Simulation summary

Compound  Case  Method  Remark  Result
Zn at the Σ9 (221)[1-10] symmetric tilt grain boundary in fcc Cu  substituting for Cu, 2.61 solute atoms per nm²  DFT-r2SCAN  -  minimum Zn–Cu separation 2.50 Å; Bader partial charge on the Zn solute 0.24 e; Δδn (normal expansion, relative to clean GB) 0.03 Å
θ-CuAl2 symmetric tilt grain boundary (101)[010] with substitutional Zn on Cu sites  1.08 solute atoms per nm²  DFT-r2SCAN  a lower structure of the clean boundary exists; the solute's site lies off the boundary plane  minimum Zn–Cu separation 2.48 Å; minimum Zn–Al separation 2.53 Å; Δδn (normal expansion, relative to clean GB) 0.02 Å